First-principles data

At the DFT (r2SCAN) level, the La-Cu-In compound La2Cu2In (P4/mbm, no. 127) shows a formation energy of -0.37 eV/atom. At the DFT (r2SCAN) level, the gadolinium yttrium vanadium oxide Gd3YV4O16 (C222, no. 21) shows a formation energy of -3.26 eV/atom.